| crystal | space group | functional | result |
|---|---|---|---|
| BaSr$_2$Al$_2$Sb$_4$ | C2/m | r2SCAN+rVV10 | imaginary part of the dielectric constant due to interband transitions at 0.5 eV 2.6; imaginary part of the dielectric constant due to interband transitions at 0.75 eV 2.0; imaginary part of the dielectric constant due to interband transitions at 1 eV 2.3; imaginary part of the dielectric constant due to interband transitions at 1.25 eV 6.2; imaginary part of the dielectric constant due to interband transitions at 1.5 eV 9.0; imaginary part of the dielectric constant due to interband transitions at 2 eV 10 |
| PdAu8Sn2 | Immm | r2SCAN meta-GGA | R at λ = 450 nm 60 %; R at λ = 550 nm 67 %; R at λ = 633 nm 70 %; R at λ = 650 nm 70 % |
| W$_2$TeSe$_3$ | P$\bar{6}$m2 | r2SCAN+rVV10 | calculated minimum direct energy gap 0.88 eV; calculated band gap with SOC 0.64 eV |
| Zn$_2$InRuO$_6$ | C2/c | r2SCAN meta-GGA | average Bader charge of Zn 1.35 e; average Bader charge of In 1.96 e; average Bader charge of Ru 2.13 e; average Bader charge of O -1.13 e |